Simulation summary

r2SCAN run on amorphous In-Ga-Zn oxide (In:Ga:Zn = 1:4:1), O atom (neighbours Zn at 1.84 Å (which has 4 O), Ga at 1.92 Å (5 O), Ga at 1.93 Å (5 O); 2.4 Å from the defect) at interstitial H (charge -1; as H on metal; nearest metals Ga at 1.6 Å, Ga at 2.5 Å, In at 2.7 Å, Ga at 2.9 Å and Ga at 3.4 Å) (remark: such values missed their lab check; a learned potential made the glass; usually not the lowest form at this charge) finished: nuclear quadrupole coupling constant C_Q of ¹⁷O = 5.27 MHz, quadrupole asymmetry parameter η = 0.23
HSE06 on r²SCAN geometries run on melt-quenched amorphous InGaZnO4 (quench rate 3 K/ps), O atom (bonded to 2 In and 1 Ga; 3.81 Å from the defect) at an O vacancy holding two H (charge 0; as two H on metals; the missing O was bonded to 2 In, 1 Ga and 1 Zn; nearest metals Ga at 1.7 Å, Zn at 2.0 Å, In at 2.2 Å, In at 2.6 Å and Zn at 3.3 Å) (remark: such values missed their lab check; a learned potential made the glass) finished: nuclear quadrupole coupling constant C_Q of ¹⁷O = 5.91 MHz